Cu$_{12}$Zn$_{5}$Ga$_{2}$ [No. 12] | r2SCAN meta-GGA | states at the Fermi level 0.25 per eV per atom
LaRu$_{2}$RhB$_{2}$ [No. 65] | r2SCAN meta-GGA | states at the Fermi level 0.47 per eV per atom
LaPd4Al [Cmmm] | r2SCAN meta-GGA | states at the Fermi level 0.29 per eV per atom
MgTi$_{2}$Ni$_{3}$ [No. 123] | r2SCAN meta-GGA | states at the Fermi level 0.81 per eV per atom
Sr$_{2}$CoHfO$_{6}$ [No. 123] | r2SCAN+U | states at the Fermi level 0.075 per eV per atom
Cu$_{3}$Au$_{3}$Ga [No. 176] | r2SCAN meta-GGA | states at the Fermi level 0.26 per eV per atom
Mg4Pt2Ga3 [C2/m] | r2SCAN meta-GGA | states at the Fermi level 0.25 per eV per atom
Mg3Zr2In3 [Pmmm] | r2SCAN meta-GGA | states at the Fermi level 0.34 per eV per atom
Mg$_{2}$Pd$_{2}$Sn [No. 71] | r2SCAN meta-GGA | states at the Fermi level 0.37 per eV per atom
Hf2Pd2Sn [P4/mbm] | r2SCAN meta-GGA | states at the Fermi level 0.40 per eV per atom
CaSc$_{5}$Au$_{6}$ [No. 71] | r2SCAN meta-GGA | states at the Fermi level 0.59 per eV per atom
Zr$_{2}$RhB$_{6}$ [No. 55] | r2SCAN meta-GGA | states at the Fermi level 0.21 per eV per atom